We ran r2SCAN+rVV10//rev-vdW-DF2 on the reaction Ru(EtCp)2* → Ru(cyclo[C(CH2CH3)CCHCHCH])(EtCp)* + H* on Ru(10-15) precovered with 11.8 H per nm² (1.69 nm² of surface per periodic cell) (remark: the same calculation in rev-vdW-DF2 missed its lab check on clean surfaces' barriers; an adsorbate's ring lies on the surface, and has nearly left its metal; an adsorbed state may be short-lived) and found that its activation energy from the adsorbed reactant is 0.96 eV. We ran LAK on r2SCAN geometries on a Zn atom (bonded to 3 O; to 4 O without the defect; 1.61 Å from the defect) at an O vacancy (charge 0; the missing O was bonded to 1 Ga and 3 Zn; nearest metals Zn at 1.5 Å, Zn at 1.6 Å, Zn at 1.9 Å, Ga at 1.9 Å and Zn at 3.7 Å) in amorphous gallium zinc oxide with an atomic Ga:Zn ratio of 1:1 (remark: such values missed their lab check; a learned potential made the glass) and found that its ⁶⁷Zn quadrupole coupling constant (C_Q) is -17.1 MHz. We ran r2SCAN+rVV10 on r2SCAN geometries on amorphous Ge2As3Se5 with one added Co atom (charge q = -1, E_F − E_VBM = E_g/2, mean of the per-cell minimum-energy sites) (remark: not checked against measurements; a learned potential made the glass; the guest binds to a flaw of the glass in some cells) and found that its solution energy relative to bulk Co is 0.28 eV and its solution energy relative to an isolated Co atom is -4.61 eV. We ran PBE0-D3(BJ)/SMD//B3LYP-D4 on the reaction in water in which H2O2, acting with the F⁻ anion, oxidizes the Ge–Si bond of GeH(SiH3)2-SiH3 (a molecular model of SiGe) (microsolvated by 3 additional waters, 1 M etchant with its components preassociated, oxidation via a stepwise route) (remark: this method missed its lab check) and found that its G(reactant complex) − G(separated reactants) at 25 °C is 25.7 kJ mol⁻¹, its free energy of the Si–F bond-forming transition state TS1 relative to the isolated reactants at 25 °C is 49.1 kJ mol⁻¹, its free energy of the intermediate before bond cleavage with respect to the isolated reactants at 25 °C is 37.4 kJ mol⁻¹, its Gibbs energy of the second transition state relative to the separated reactants (Ge-O forms, Si-O forms, Ge-Si breaks, O-O breaks and H transfer, 25 °C) is 89.8 kJ/mol and its ΔG_PC relative to isolated reactants (T = 25 °C) is -374.1 kJ mol⁻¹. We ran DD-r2SCAN + one-dimensional multiphonon theory with HSE06 coupling on a vacancy on the zirconium sublattice (V_Zr) in zircon-type ZrSiO4 (total magnetic moment 0 μB for q = -2 and 1 μB for q = -3) (remark: a lower electronic state was found; one charge is never the lowest (negative U); the carrier changes its orbital on the way; one vibration describes it poorly; near or past the s-wave limit, so it only shows fast capture; such values missed their lab check badly, and real capture can be far faster) and found that its hole capture cross-section σ_p at 300 K via direct multiphonon emission, defect charge q = -3 before capture is 1.6e-13 cm². When a C atom (in C8H25HfN4; bonded to 3 H and N; C-N 1.47 Å; one of 2 alike) of reacted Hf(NMe2)4 (turned into C8H25HfN4 (with H from the slab, on Hf and O)) on hydroxylated m-HfO2(001) slab with 7.6 bridge-bonded OH per nm² of surface (surface coverage 0.95 nm⁻²) is calculated with HSE06 ΔSCF on r2SCAN+rVV10 geometries (remark: not checked against measurements; other products may be lower), the core-level shift of C 1s, referenced to C bonded to 3 H and N in isolated Hf(NMe2)4, mean of 8 such atoms is -0.87 eV. We ran r2SCAN on beryllium interstitial migration in WC [P-6m2] and found that its Q_B(Be, TS) from Bader charge analysis is 1.47 e, its μ(Be) at the transition state is 0 μ_B, its saddle-point relaxation volume is 8.2 Å^3, its nearest beryllium-carbon distance at the transition state is 1.69 Å and its nearest beryllium-tungsten distance at the transition state is 2.15 Å. We ran PBEsol ΔSCF on r2SCAN+rVV10 geometries on an S atom (bonded to 4 Mo of the surface) of reacted SO2 (split into 2 × O (on Mo) and S (on Mo)) on pristine Mo(110) (surface coverage 0.89 nm⁻²) (remark: not checked against measurements; other products may be lower) and found that its XPS chemical shift of S 2p3/2 vs. S bonded to 2 O in SO2(g) (adsorbate-free surface work function added) is -8.07 eV. When the band of the Mo-Cl stretch of Cl bonded to Mo (mixed with the skeletal bend at Mo bonded to Cl and three O; one mode per cell) at the reacting site after the step O-H* + MoO2Cl2 → O-MoO2Cl* + HCl on GaAs(110) fully covered with Ga–OH and As–H groups (one adsorbate per top-layer Ga or As) (cell covering 1.4 square nanometres) is calculated with PBEsol (remark: the product may have lower forms), the average bond length for the stretching mode is 2.250 Å. We ran r2SCAN+rVV10//rev-vdW-DF2 on an adlayer of CH3C on Rh(100) (1.16 nm² cell) and found that its ΔE_f per adsorbate at 0.9 nm^-2 vs. CH4(g) and H2(g), mean is 0.79 eV, its ΔE_f per adsorbate at 3.4 nm^-2 vs. CH4(g) and H2(g), mean is 0.82 eV, its ΔE_f per adsorbate at 5.2 nm^-2 vs. CH4(g) and H2(g), mean is 0.87 eV, its ΔE_f per adsorbate at 6.9 nm^-2 vs. CH4(g) and H2(g), mean is 0.93 eV, its ΔE_f per adsorbate at 7.7 nm^-2 vs. CH4(g) and H2(g), mean is 1.10 eV and its ΔE_f per adsorbate at 8.6 nm^-2 vs. CH4(g) and H2(g), mean is 1.26 eV. When a layer of atomic N on the Si-terminated hexagonal MoSi2(10-11) surface (N coverage of 5.6 atoms/nm²) is calculated with RPBE on rescaled rev-vdW-DF2 geometries (remark: the same calculation in rev-vdW-DF2 missed its lab check on pure metals; the layer reconstructs the surface, and other reconstructions may be lower; metastable, as a structure with another adatom moved lies lower), the mean adsorption energy per adsorbed N atom with respect to gaseous NH3 minus 3/2 H2, negative = exothermic is 0.55 eV. We ran r2SCAN+rVV10 on the reaction Ge-Se + NH3 → Ge-NH2 + H-Se of one molecule with one Ge-Se bond in a-GeSe (single 2.5 Å bond picked for low TS energy, attacked Ge 2-fold coordinated by Se, leaving Se 2-fold coordinated by Ge, bond angle at that Se 93°) (remark: this method missed its lab check on reaction energies; a learned potential made the glass; the attacked bond doesn't fully break) and found that its ΔG of reaction at 25 °C, 1 bar per gas is 1.46 eV, its ΔG of reaction at 400 °C, 1 bar per gas is 2.01 eV and its ΔG of reaction at 900 °C, 1 bar per gas is 2.68 eV. We ran HISS on an O vacancy with 2 N in place of 2 O beside it near the interface of amorphous Al2O3 on amorphous InGaZn4O7 (0.1 Å into the amorphous Al2O3 from interface 1) (remark: one site in one model; a metastable level in HSE06; involves a charge at which two N have bonded as N2 or its anion; the defect moves or rebonds away from this site; includes a wider rearrangement of the stack; the same calculation in HSE06 missed its lab check) and found that its (+3/+2) charge transition level above the VBM of amorphous InGaZn4O7 is 2.53 eV and its (+2/+1) charge transition level above the VBM of amorphous InGaZn4O7 is 3.26 eV. When the Ti(C6H6)2 + AlH(CH3)2 reaction Ti(C6H6)2(g) + 9 AlH(CH3)2(g) → Al3Ti(s) + 6 Al(CH3)3(g) + 2 C6H6(g) + 9/2 H2(g) is calculated with ωB97M-V with measured sublimation enthalpies and rev-vdW-DF2's formation energy of the solid (remark: this method missed its lab check), the ΔH(298 K) of reaction is -6.07 eV. We ran PBEsol (partly with r2SCAN force constants) + T-matrix and Boltzmann transport on interstitial Mg in α-Ga2O3 [R-3c] (charge +2, no free-carrier scattering, 1e20 defects/cm³) (remark: the same calculation in r2SCAN missed its lab check on dopants that give free carriers; the defect's scattering is probably a little low) and found that its mean defect-induced phonon scattering rate at 1.5 THz is 4.9 ns⁻¹, its mean defect-induced phonon scattering rate at 2 THz is 17 ns⁻¹, its mean defect-induced phonon scattering rate at 3 THz is 150 ns⁻¹, its mean defect-induced phonon scattering rate at 4 THz is 140 ns⁻¹, its mean defect-induced phonon scattering rate at 6 THz is 140 ns⁻¹ and its mean defect-induced phonon scattering rate at 8 THz is 180 ns⁻¹. We ran PBEsol on HSE06 geometries on manganese at the gallium position (Mn_Ga) in GaP (charge 0, spin 2, about C3v symmetry, nucleus: Ga with 4 P at 2.36 to 2.37 Å, 3.86 Å from the atom with the most spin, mean of 3 alike) and found that its Voronoi spin population of the atom is 0.013 electrons. When a Ga atom (bonded to 4 O; 3.52 Å from the defect) at an O vacancy (charge 0; the missing O was bonded to 2 In and 1 Ga; nearest metals In at 1.6 Å, Ga at 1.8 Å, In at 2.7 Å, Ga at 3.0 Å and Ga at 3.3 Å) in amorphous In-Ga oxide (In:Ga = 1:2) is calculated with HSE06 on r2SCAN geometries (remark: such values missed their lab check; a learned potential made the glass), the C_Q(⁷¹Ga) is 16.2 MHz. We ran DD-r2SCAN on Os on Ti's site in tetragonal SrTiO3 [I4/mcm] (net spin 2 μB at charge 0 and 1 μB at charge -1) (remark: depends on the cell's size; may include a distortion of the host itself; such values missed their lab check) and found that its Franck–Condon relaxation energy in charge state 0 after a vertical transition from charge state -1 is 0.72 eV, its Huang–Rhys factor in charge state 0, starting from the geometry of charge state -1 is 14, its effective phonon frequency ħΩ for charge state 0 in the 0/-1 configuration coordinate diagram is 40 meV, its Franck–Condon relaxation energy in charge state -1 after a vertical transition from charge state 0 is 0.70 eV, its Huang–Rhys factor in charge state -1, starting from the geometry of charge state 0 is 13 and its effective phonon frequency ħΩ for charge state -1 in the 0/-1 configuration coordinate diagram is 40 meV. We ran r2SCAN+rVV10 on the tetragonal P42/nmc phase of ZrO2 with Sr on 3.12% of the cation sublattice, 1.56% of O sites vacant for charge compensation and a further 3.12% vacant without compensation (fully relaxed Zr31SrO61 supercell, one special quasi-random structure) (remark: not checked against measurements) and found that its shortest pseudocubic lattice parameter is 5.096 Å, its intermediate pseudo-cubic cell parameter is 5.098 Å and its longest edge of the pseudocubic cell is 5.184 Å. We ran ωB97X-D3(BJ) on an intermediate of the gas-phase silylation Mo(N(CH3)2)4 + SiH2Cl2 → Mo(N(CH3)2)3(SiHCl2) + HN(CH3)2 (S = 0, reacting bonds present: only the original Mo-N and the newly formed H-N) and found that its length of the Mo–N bond that is cleaved in the reaction is 2.21 Å, its bond order (Mayer) of the Mo–N bond broken on going from reactants to products is 0.47, its length of the H–Si bond that is cleaved in the reaction is 2.74 Å, its bond order (Mayer) of the H–Si bond broken on going from reactants to products is 0.00, its molybdenum–silicon distance for the bond that the reaction forms is 3.82 Å and its Mayer bond order (MBO) of the Mo–Si bond created during the reaction is 0.09. When one impact of a neutral 25 eV Ar atom on Si(111), with one H on each top Si atom, after 5.2 exchanges per nm² of H for Cl (incident along the normal, aimed at a point 0.1 Å from the highest Si atom, on a line that passes 0.10 Å from H 1.5 Å above the top and 0.10 Å from Si at the top, slab at 0 K, depths below the host's highest atom, negative above it) is calculated with r2SCAN molecular dynamics (remark: one trajectory, not a mean), the depth of the projectile at t = 1.2 fs is -4.44 Å, the depth of the projectile at t = 7.1 fs is -3.79 Å, the depth of the projectile at t = 13 fs is -3.15 Å, the depth of the projectile at t = 19 fs is -2.53 Å, the depth of the projectile at t = 22.2 fs is -2.23 Å and the depth of the projectile at t = 26.2 fs is -1.91 Å. When the aqueous-phase complex formation equilibrium [Fe(H2O)6]³⁺ + C7H5O2⁻ ⇄ [Fe(C7H5O2)(H2O)5]²⁺ + H2O (ligand, in any protonation state: benzoate) is calculated with PBE0-D3(BJ)/SMD//B3LYP-D4 with 12 explicit outer waters (remark: the same calculation in ωB97M-V/SMD missed its lab check; the method's mean absolute error on like measurements is 3.3 log units), the common logarithm of the equilibrium binding constant at 25 °C is 7.3. When an O atom (bonded to 2 In and 2 Ga; to 1 In and 2 Ga without the defect; 3.34 Å from the defect) at an O vacancy holding one H (charge +1; as H on metal; the missing O was bonded to 1 In and 2 Ga; nearest metals Ga at 1.8 Å, In at 1.9 Å, Ga at 2.8 Å, Ga at 3.3 Å and Ga at 3.4 Å) in amorphous In-Ga-Zn oxide (In:Ga:Zn = 2:3:1) is calculated with LAK on r2SCAN geometries (remark: such values missed their lab check; a learned potential made the glass), the electric quadrupole coupling constant C_Q of the O-17 nucleus is -2.21 MHz. We ran HSE06 on r2SCAN geometries on Be_i at the 30° Sb-core Shockley partial in GaSb [F-43m] (Burgers vector 1/6⟨112⟩, line along ⟨110⟩, glide plane (111), core structure: glide set, with its core atoms paired along the line, one defect per 17.3 Å of line) (remark: the same calculation in r2SCAN missed its lab check in Si; an electronic state is unsure) and found that its binding energy to the dislocation in charge state 0 (positive = attractive) is 0.72 eV.